Calculated properties

Compound  Space group  Case  Method  Result
rhombohedral Hf3Ti4N7  R-3m, #166  H substituting for N (site 4 of 4), 4.76% H-doped  r²SCAN-L  electronic DOS in a window of about ±0.4 eV centered on the Fermi energy 0.380 states/eV per atom
hexagonal Sc3P2Bi  P63/mmc, #194  -  r²SCAN  electronic DOS in a window of about ±0.4 eV centered on the Fermi energy 0.359 states/eV per atom
trigonal Ti6CO2  P-31m, #162  neutral C self-interstitial, 27-site supercell  MS-PBEl  electronic DOS in a window of about ±0.4 eV centered on the Fermi energy 0.685 states/eV per atom
trigonal Sr3HfV2O9  P-3m1, #164  neutral vacant O site (next to 2 V), 30-site supercell  HSE  electronic DOS in a window of about ±0.4 eV centered on the Fermi energy 0.082 states/eV per atom; spin polarisation in the vicinity of the Fermi level 99.95 %; total spin moment per cell 6 μ_B; largest local spin magnetic moment μ_spin 1.395 μ_B
orthorhombic V3C  Pnma, #62  -  SOGGA  electronic DOS in a window of about ±0.4 eV centered on the Fermi energy 0.820 states/eV per atom
rhombohedral Sc3O  R-3c, #167  -  HISS  electronic DOS in a window of about ±0.4 eV centered on the Fermi energy 0.715 states/eV per atom
hexagonal Ca3FeN3  P63/m, #176  neutral Ca self-interstitial, 28-site supercell  r²SCAN  electronic DOS in a window of about ±0.4 eV centered on the Fermi energy 0.131 states/eV per atom; total spin moment per cell 0.000 μ_B; largest local spin magnetic moment μ_spin 2.962 μ_B
cubic ordered LuSe0.75S0.25  Pm-3m, #221  neutral S antisite on the Se site, 32-site supercell  optB88-vdW  electronic DOS in a window of about ±0.4 eV centered on the Fermi energy 0.467 states/eV per atom
tetragonal Nb6VPt  I4/mmm, #139  -  r²SCAN  electronic DOS in a window of about ±0.4 eV centered on the Fermi energy 0.890 states/eV per atom
monoclinic Zr2Ta3Ge4  P21/c, #14  -  HSE  electronic DOS in a window of about ±0.4 eV centered on the Fermi energy 0.299 states/eV per atom
cubic MnFeAl2  Fm-3m, #225  -  HISS  electronic DOS in a window of about ±0.4 eV centered on the Fermi energy 0.237 states/eV per atom; spin polarisation in the vicinity of the Fermi level -37.51 %; largest local spin magnetic moment μ_spin 3.873 μ_B
anti-ThCr2Si2-type La2BiO2  -  Ce substituting for La, 25% Ce-doped  HSE  electronic DOS in a window of about ±0.4 eV centered on the Fermi energy 0.293 states/eV per atom
cubic CaYAuAg  F-43m, #216  -  HSE  electronic DOS in a window of about ±0.4 eV centered on the Fermi energy 0.554 states/eV per atom
tetragonal Ta4FeP  P4/mcc, #124  -  r²SCAN+rVV10  electronic DOS in a window of about ±0.4 eV centered on the Fermi energy 0.746 states/eV per atom
tetragonal Mg14YSc  P4/mmm, #123  -  EV93  electronic DOS in a window of about ±0.4 eV centered on the Fermi energy 0.512 states/eV per atom
tetragonal MgRuAs  P4/nmm, #129  neutral vacant Ru site, 24-site supercell  r²SCAN  electronic DOS in a window of about ±0.4 eV centered on the Fermi energy 0.454 states/eV per atom